{"formula": "Ru2CuAl", "sg": "P4/mmm, #123", "xc": "optPBE-vdW", "volume [Å³/atom]": 13.3}
{"formula": "TaTi3Se6Te2", "sg": "P-6m2", "case": "on the lattice of TaMo3Se6Te2", "xc": "rev-vdW-DF2", "density of states within about 0.4 eV of the Fermi level [states/eV per atom]": 0.594}
{"formula": "KCN", "sg": "R3m", "case": "at 10 GPa", "xc": "HSE06 hybrid DFT", "computed band gap [eV]": 6.08}
{"formula": "Zr2V2PtSe10", "sg": "P3m1, #156", "xc": "rev-vdW-DF2", "volume [Å³/atom]": 22.3}